First-principles data

Compound	Symmetry	Method	Shear modulus [GPa]	Young's modulus of elasticity [GPa]	experiment
BiMnO4	I41/amd	r²SCAN	37	101	-
Ti$_3$Ni$_8$Zn$_5$	Pm$\bar{3}$m	r²SCAN	50.1	137	-
V4Pd	I4/m	r²SCAN+rVV10	73	197	-
tetragonal MnV$_2$O$_4$	I4$_1$/a	r²SCAN+U	59	159	-
SrMoO2	P4/mmm	r²SCAN+U	74	181	-
Ni2CrS4	Imma	r²SCAN	42	107	-
V6CSb2Te2	R-3m	PBEsol	60	156	-
AlV$_2$O$_4$	I4$_1$/amd	r²SCAN+U	88	233	-
CoAlO3	R-3	r²SCAN+U	161	401	-
Be7C2N2	Fd-3m	r²SCAN+rVV10	229	507	-
MgSiO$_3$	P$\bar{1}$	r²SCAN	89	220	MgSiO3 (perovskite, Pnma): shear modulus 184.2 GPa (298 K, Voigt-Reuss-Hill average); MgSiO3 (phase not stated): Young's modulus 90 GPa (ceramic)
Cu2MgCdO4	C2/m	r²SCAN	58	152	-
Cs$_2$MgTe$_2$	P$\bar{4}$m2	r²SCAN+rVV10	10	25	-
Mn$_{17}$Co$_{10}$SnSi$_8$	I4/mmm	r²SCAN	98	243	-
Al$_5$O$_3$N$_3$	Pmm2	r²SCAN	71	180	-
CoAsO4	I41md	r²SCAN+U	126	323	-
Ta2Ru3	P2/m	r²SCAN	106	280	-
Zn$_2$Co$_3$IrS$_8$	R$\bar{3}$m	r²SCAN	60	154	-
Sr$_3$Ca$_5$Mn$_8$O$_{24}$	Pmc2$_1$	r²SCAN	115	288	-
hexagonal-diamond Ge	-	r²SCAN	55	132	Ge (Fd-3m): shear modulus 54.5 GPa (isotropic aggregate from single-crystal elastic data), Young's modulus 133 GPa (polycrystal, 298 K)
In$_3$Sn$_2$As$_3$	R3m	r²SCAN+rVV10	26	68	-
GdCu$_2$O$_4$	C2/c	r²SCAN+U	67	178	-
Al$_2$WO$_6$	P$\bar{3}$1m	r²SCAN	185	452	-
Fe$_3$ScO$_6$	Cm	r²SCAN+U	59	156	-
scheelite-type ThGeO$_4$	-	r²SCAN	71	189	-
Fe$_2$Ti$_8$O$_{19}$	Amm2	r²SCAN+U	82	214	-
SrSb$_2$B$_2$O$_7$	R32	r²SCAN	35	93	-
CoSiO$_4$	I$\bar{4}$	r²SCAN	15	33	-
HfVO$_4$	C2/m	r²SCAN+U	53	143	-
GeSi2O6	P3212	r²SCAN	37	87	-
Fe$_3$Ni	P4/mmm	r²SCAN	82	214	-
MgVSiO$_4$	P4$_1$22	r²SCAN	115	290	-